DFT results

* MoTi2Sr3O9 (#12): r2SCAN+U bulk modulus divided by modulus of rigidity 1.84, longitudinal elastic wave velocity (v_l) 7.68 km/s, transverse acoustic velocity 4.31 km/s, average sound velocity 4.79 km/s, θ_D 618 K, minimum lattice thermal conductivity κ_min 1.7 W/m-K
* Rb2Cu3PuF12 (P-1): r2SCAN+U absolute difference between majority- and minority-spin VBM energies 0.17 eV, conduction band edge splitting ΔE_c between spin channels 0.51 eV
* YLaGe3 (#63): DFT-r2SCAN lightness (L*) 75, CIELAB a* 3, b* (CIELAB color) 1, C*_ab 3
* La2CoAgIn (P4/mmm): DFT-r2SCAN interband ε_2 at 0.5 eV 92, interband ε_2 at 0.75 eV 61, interband ε_2 at 1 eV 31, interband ε_2 at 1.25 eV 21, interband ε_2 at 1.5 eV 16, interband ε_2 at 2 eV 13
* Ba2Pt4Sb3As (P-4m2): DFT-r2SCAN width of the hyperbolic region 0.00 eV, avg. Im ε_inter for λ from 800 to 2500 nm 26
* AlFe3 (#10): DFT-r2SCAN width of the hyperbolic region 0.00 eV, avg. Im ε_inter for λ from 800 to 2500 nm 31
* ScRu6Al5 (Immm): DFT-r2SCAN volume 13.8 Å^3/atom
* AlRh3Hf2 (#164): DFT-r2SCAN reflectivity (450 nm) 39 %, reflectivity (550 nm) 40 %, reflectivity (633 nm) 45 %, reflectivity (650 nm) 45 %
* InAcO3 (#62): r2SCAN with spin–orbit coupling spin-orbit-induced spin splitting in the valence band 0.00 meV, linear spin-splitting coefficient for holes 0.00 eV Å, conduction-band spin splitting 0.00 meV, spin-splitting coefficient α for conduction electrons 0.00 eV Å
* Al3Pt4ScLa2 (#115): DFT-r2SCAN formation energy from the elements -1.18 eV per atom
* In5BrCl4 (I4/m): DFT-HSE06 calculated E_g^dir 1.76 eV, calculated fundamental gap including spin–orbit effects 1.74 eV
* SnZnBa (#194): DFT-r2SCAN electric field gradient (EFG) V_zz at barium nuclei -2.32 ×10²¹ V/m², η of the EFG at Ba 0.00, magnitude of e²qQ/h at the Ba site 13.2 MHz, highest ν_NQR(Ba) 6.62 MHz, electric field gradient (EFG) V_zz at zinc nuclei 9.74 ×10²¹ V/m², η of the EFG at Zn 0.00
* LiTl2PaSe4 (P2/m): r2SCAN shifted to the HSE06 gap with spin–orbit coupling refractive index in the long-wavelength limit 2.80, ε_∞ 7.82, refractive index at 589 nm 3.19, long-wavelength birefringence 0.343, birefringence at 589 nm 0.525, direct absorption onset at α = 1 μm⁻¹ 2.08 eV
* Pd8Zn (I4/mmm): DFT-r2SCAN minimum Pd–Pd interatomic distance 2.72 Å, first-neighbor distance r(Pd–Zn) 2.72 Å
* ZrCuNaTe2S (#12): DFT-r2SCAN density of states at the Fermi energy including spin-orbit interaction 0.12 per eV per atom
* SnGaPd (#216): DFT-r2SCAN g(E_F) 0.33 per eV per atom
* CeRbCs2F6 (#14): r2SCAN+U magnetization M 0.10 μB per atom
* AuK2I (#11): r2SCAN+rVV10 energy separation ΔE to the next valence band 1.72 eV
* GaRh2BaP (#107): DFT-r2SCAN C_abs/V of a small sphere in water (400–700 nm) 18 μm²/μm³, C_abs/V of a small sphere in water (700–1350 nm) 6.0 μm²/μm³
* IrMoTi2 (#225): DFT-r2SCAN interband ε_2 at 0.5 eV 44, interband ε_2 at 0.75 eV 54, interband ε_2 at 1 eV 22, interband ε_2 at 1.25 eV 16, interband ε_2 at 1.5 eV 25, interband ε_2 at 2 eV 38
* PdFeHf2 (#123): DFT-r2SCAN magnetization M 0.00 μB per atom
* AgBaPoF (#129): DFT-HSE06 calculated E_g^dir 1.68 eV, calculated fundamental gap including spin–orbit effects 1.01 eV, calculated minimum direct band gap with spin-orbit coupling 1.01 eV
* TbAsS (Pnma): DFT-r2SCAN compression modulus 90 GPa
* Hf4ZrRh5 (P4/mmm): DFT-r2SCAN formation energy from the elements -0.86 eV per atom
* VMn3Mg2S8 (#12): DFT-r2SCAN Curie-Weiss temperature θ_CW -17 K
* Sc6As2TeSe3 (#12): DFT-r2SCAN stiffness matrix element C46 -8.9 GPa
* Cs2Cr2UO15N2 (#2): r2SCAN shifted to the HSE06 gap refractive index in the long-wavelength limit 1.81, ε_∞ 3.28, refractive index at 589 nm 1.86, long-wavelength birefringence 0.115, birefringence at 589 nm 0.136, Abbe number V_d 20
* C2H7NS (Cc): r2SCAN+rVV10 electron effective mass along a direction 10° from [001] 1.2 m_e, electron effective mass m_e* along the b direction 1.7 m_e, m_e* at 10° from the (100) plane normal 1.8 m_e
* TiU3Na4N8 (#5): DFT-r2SCAN formation energy from the elements -1.21 eV per atom
* IrNiMn2 (#119): DFT-r2SCAN magnitude of the Mn spin magnetic moment with spin-orbit coupling 3.56 μB, magnitude of the Ni spin magnetic moment with spin-orbit coupling 0.29 μB, magnitude of the Ir spin magnetic moment with spin-orbit coupling 0.15 μB
* YAgGa2 (Pnma): DFT-r2SCAN number of electrons in occupied 4p states per Ga atom 2.3, occupied Ga 4p band center relative to the Fermi level -3.50 eV
* CrAlPdO6 (#102): DFT-r2SCAN bandgap pressure coefficient α_P 1.1 meV/GPa, calculated band gap volume deformation potential -0.25 eV, calculated derivative of the smallest direct gap with respect to ln V -0.25 eV, log-log slope of magnetic moment versus volume 1.58, bulk modulus B 238 GPa